Simulation summary

According to PBEsol ΔSCF on r2SCAN+rVV10 geometries, a Si atom (in SiH3; bonded to 3 H, and to Ge of the surface) of the adsorbed product of the step Ge-H* + SiH3(NiPr2) → Ge-SiH3* + HNiPr2 on Ge(100)-(2×1) with the dangling bond of every dimer atom saturated by one H (surface concentration Γ = 0.78 nm⁻²) (remark: not checked against measurements; the product may have lower forms) has a Si 2p3/2 XPS chemical shift vs. the Si atom bonded to 3 H and N in the free SiH3(NiPr2) molecule of -1.66 eV.